DFT results

compound & case & theory & remark & equilibrium trap charge state with the Fermi level at E$_v$ of ZnO [e] & stable charge state at the CBM of ZnO [e] \\
\hline
O vacancy with added 2 H near the interface of amorphous Al2O3 on ZnO(11-20) & 0.5 angstroms inside the Al$_2$O$_3$ (amorphous) from interface 1 & HSE06 & one site in one model; shallow levels aren't counted; the passivant doesn't stay bonded at the defect & 4 & 2 \\